First-principles data

| Formula | Space group | System | Method | Remark | Result |
|---|---|---|---|---|---|
| ordered RbAuI$_{2.5}$Cl$_{0.5}$ | Cm, monoclinic | -1% (100) biaxial strain | DFT-PBEsol | - | E$_{strain}$ 1.118 meV/atom; half-trace of the in-plane stress tensor (compression negative) -0.462 GPa |
| ordered Sn$_{0.1}$Si$_{0.4}$Ge$_{0.5}$ | R3m, rhombohedral | -2% (11-20) biaxial strain | MACE-MPA-0 (machine-learned potential) | - | E$_{strain}$ 8.588 meV/atom; half-trace of the in-plane stress tensor (compression negative) -3.027 GPa |
| ordered W$_{0.5}$Mo$_{0.5}$Se$_{0.25}$S$_{1.75}$ | Cm, monoclinic | +3% (100) biaxial strain | PBE+D3(BJ) | - | E$_{strain}$ 25.68 meV/atom; half-trace of the in-plane stress tensor (compression negative) 7.617 GPa |
| FeCoPdNi | Pmmm | +1.5% uniaxial strain along [010] | EAM (force field) | - | E$_{strain}$ 0.635 meV/atom; stress along the uniaxial loading direction (positive for tension) 1.143 GPa |
| CsCl-type PdLi | - | +2% (001) biaxial strain | PET-OMAD-S (machine-learned potential) | - | E$_{strain}$ 2.868 meV/atom; half-trace of the in-plane stress tensor (compression negative) 1.819 GPa |
| GaAlNP | Pmm2 | +1% uniaxial strain along [100] | TPSS | doubtful: it includes the strain energy of another functional's geometry | E$_{strain}$ 1.474 meV/atom |
| Mg$_{2}$ZnO$_{3}$ | P-3m1, trigonal | uniaxial strain ∥ [0001]: -1% | PET-OMat-S (machine-learned potential) | - | E$_{strain}$ 0.884 meV/atom; stress along the uniaxial loading direction (positive for tension) -2.837 GPa |
| ordered In$_{0.5}$Al$_{0.5}$P | P-4m2, tetragonal | -1% (001) biaxial strain | CHGNet 0.3.0+D3(BJ) (machine-learned potential) | - | E$_{strain}$ 0.452 meV/atom; half-trace of the in-plane stress tensor (compression negative) -0.344 GPa |
| GeSi2N4 | Pm | -3% uniaxial strain along [010] | GFN1-xTB (tight binding) | - | E$_{strain}$ 10.51 meV/atom; stress along the uniaxial loading direction (positive for tension) -9.602 GPa |
| Cd2As3I | C2/c | +4.5% biaxial strain in the (001) plane, other dimensions held | PET-OMat-S (machine-learned potential) | - | E$_{strain}$ 25.54 meV/atom; half-trace of the in-plane stress tensor (compression negative) 2.771 GPa |
| CuAlTi$_{2}$O$_{6}$ | R3, rhombohedral | uniaxial strain ∥ [1-100]: -3% | rigid-ion Morse (force field) | - | E$_{strain}$ 7.654 meV/atom; stress along the uniaxial loading direction (positive for tension) -8.904 GPa |
| Sb₂SSeTe | R3m, rhombohedral | (0001) in-plane biaxial strain of +1.5% | MACE-MPA-0+D3(BJ) (machine-learned potential) | - | E$_{strain}$ 2.290 meV/atom; half-trace of the in-plane stress tensor (compression negative) 0.910 GPa |
| ZnSnO$_{3}$ | C2/m, monoclinic | -0.8% (100) biaxial strain | PET-OMat-S (machine-learned potential) | - | E$_{strain}$ 0.954 meV/atom; half-trace of the in-plane stress tensor (compression negative) -1.464 GPa |
| PdTe2 | P-3m1 | +2.25% shear strain between [1-100] and [0001] | PET-OMAD-S (machine-learned potential) | - | E$_{strain}$ 1.149 meV/atom; stress in shear 0.675 GPa |
| 1T-HfSe$_{2}$ | - | +0.75% (0001) biaxial strain | DFT (LDA) | - | E$_{strain}$ 1.237 meV/atom; half-trace of the in-plane stress tensor (compression negative) 1.112 GPa |
| Zn$_{7}$S$_{2}$Se$_{5}$ | R3m, rhombohedral | uniaxial strain ∥ [0001]: +1.5% | DFT (LDA) | - | E$_{strain}$ 1.670 meV/atom; stress along the uniaxial loading direction (positive for tension) 1.706 GPa |
| ordered Mg$_{0.25}$Zn$_{0.75}$O | Pmm2, orthorhombic | -1.5% (001) biaxial strain | SCAN | - | E$_{strain}$ 1.640 meV/atom; half-trace of the in-plane stress tensor (compression negative) -1.419 GPa |
| GaAlSb2 | P3m1 | -4.5% biaxial strain in the (11-20) plane | DFT (LDA) | - | E$_{strain}$ 42.25 meV/atom; half-trace of the in-plane stress tensor (compression negative) -5.163 GPa |
| In2Ga2SeTe3 | Fmm2 | -1.5% biaxial strain in the (100) plane | DFT-r2SCAN | - | E$_{strain}$ 1.862 meV/atom; half-trace of the in-plane stress tensor (compression negative) -0.619 GPa |
| Hf2ZrCr2N5 | R3m | +1.5% biaxial strain in the (0001) plane, other dimensions held | MACE-MPA-0 (machine-learned potential) | - | E$_{strain}$ 7.827 meV/atom; half-trace of the in-plane stress tensor (compression negative) 7.605 GPa |
| PbZrO$_{3}$ | Amm2, orthorhombic | -1.2% (001) biaxial strain | DFT-PBE | - | E$_{strain}$ 3.512 meV/atom; half-trace of the in-plane stress tensor (compression negative) -3.086 GPa |
| ordered Hf$_{0.25}$Zr$_{0.25}$Ti$_{0.5}$Se$_{2}$ | Pmm2, orthorhombic | +2% (001) biaxial strain | GFN1-xTB (tight binding) | - | E$_{strain}$ 8.820 meV/atom; half-trace of the in-plane stress tensor (compression negative) 2.850 GPa |
| AlAs | - | biaxially strained by -4.5% in the (110) plane, cell otherwise fixed | GFN1-xTB (tight binding) | - | E$_{strain}$ 48.74 meV/atom; half-trace of the in-plane stress tensor (compression negative) -8.832 GPa |
| ordered Mg$_{0.5}$Zn$_{0.5}$O | P3m1, trigonal | -1% (0001) biaxial strain | PBEsol+D3 | - | E$_{strain}$ 0.853 meV/atom; half-trace of the in-plane stress tensor (compression negative) -1.277 GPa |